Task: estimate the DFT (r2SCAN) result for Ce2N2Se [P-3m1].
Answer: net magnetic moment 0.00 μB/atom

Q: What does a learned potential, on a structure that the potential relaxed and DFT didn't give for LiSc2NbC2 [P63/mmc]?
A: The volume by a learned potential, on a structure that it relaxed and DFT didn't is 15.94 Å³ per atom, the formation energy by a learned potential, on a structure that it relaxed and DFT didn't is -0.536 eV per atom and the energy above rivals by a learned potential, on a structure that it relaxed and DFT didn't is 44 meV per atom.

Task: estimate the DFT (r2SCAN) result for Co2TiGa [Fm-3m].
Answer: largest atomic moment 1.17 μB, magnetisation 0.00 T, size of the spin polarisation at Fermi level 0.0 % and lead of parallel spins over the best other order -41 meV per magnetic atom
When Co2TiGa (Fm-3m) is measured, the saturation moment per atom is 0.205 μB (L2_1).

Task: estimate the hybrid DFT (HSE06) result for CaS<sub>2</sub>O<sub>6</sub> [#166].
Answer: theoretical band gap 7.29 eV

Q: What does DFT (r2SCAN) give for Ca<sub>2</sub>Mn<sub>2</sub>Ni<sub>15</sub> [#166]?
A: The largest atomic moment is 3.73 μB, the magnetisation is 0.79 T, the size of the spin polarisation at Fermi level is 67 % and the lead of parallel spins over the best other order is 18 meV per magnetic atom.

Task: estimate the r2SCAN+U+rVV10 result for MoS<sub>2</sub>Cl<sub>3</sub> [#2].
Answer: theoretical band gap 1.77 eV

Q: What does a learned potential, on a structure that the potential relaxed and DFT didn't give for Li<sub>2</sub>Ag<sub>2</sub>Bi<sub>2</sub>NiO<sub>8</sub> [#10]?
A: The volume by a learned potential, on a structure that it relaxed and DFT didn't is 14.70 Å³ per atom, the formation energy by a learned potential, on a structure that it relaxed and DFT didn't is -1.030 eV per atom and the energy above rivals by a learned potential, on a structure that it relaxed and DFT didn't is 72 meV per atom.

Q: What does HSEsol give for CuZnBS3 [Cc]?
A: The volume is 15.5 Å³/atom.